First-principles data

We ran PBEsol on HSE06 geometries on a vacancy of Ge next to interstitial F in diamond-cubic Ge in Fd-3m (at the measured lattice, charge 0, spin 1/2, about Cs symmetry, nucleus: Ge with 4 Ge at 2.45 Å, 4.0 Å from the atom with the most spin) (remark: sensitive to the k-mesh; rough, as it's sensitive to the k-mesh; the isotropic part lacks core polarization) and found that its ⁷³Ge isotropic HF parameter a is -18.8 MHz and its ⁷³Ge dipolar hyperfine constant T (A∥ = a_iso + 2T) is -2.09 MHz.
We ran HSE06 on yttrium incorporated on the germanium sublattice adjacent to yttrium incorporated on the germanium sublattice (YGe–YGe) in hexagonal GeO2 (charge -1, spin 1/2, about C1 symmetry, nucleus: Ge with 5 O at 1.78 to 1.93 Å, 1.81 Å from the atom with the most spin) (remark: this charge is never the stable one; the isotropic part lacks core polarization) and found that its ⁷³Ge isotropic HF parameter a is 23.7 MHz and its ⁷³Ge dipolar hyperfine constant T (A∥ = a_iso + 2T) is 0.33 MHz.